- bare Mo(110), surface Mo atom (bonded to 10 Mo, and to N of the adsorbate; 0.1 Å above the adsorbate-free surface's top heavy atom; one of 3 alike) beside reacted Ta(NMe2)5 (split into C8H24N4Ta (on Mo) and C2H6N (on Mo)), coverage 0.89 per nm²: r²SCAN+rVV10 (remark: other products may be lower) lower end of the Mo–Mo bond-length range 2.70 Å, maximum Mo–Mo bond length 3.18 Å, surface–adsorbate Mo–N bond length 2.27 Å